{"compound": "freestanding (100)-oriented HfO2 thin film 6 cation layers thick, cut from the ferroelectric orthorhombic Pca2_1 phase", "system": "c is the polar axis, 1×2 cell, bare, 1 Y substituting Hf plus 1 interstitial H atom(s) per 51 Å² cell, in the second cation layer", "method": "r2SCAN+rVV10", "remark": "not checked against measurements; includes a move of the H to the surface", "E_sol (bixbyite Y2O3 and H2O consumed, monoclinic HfO2 released) [eV per Y]": -0.848, "Δ(E_vac,near − E_vac,far) on doping (faces near to and far from the dopants) [eV]": -1.57}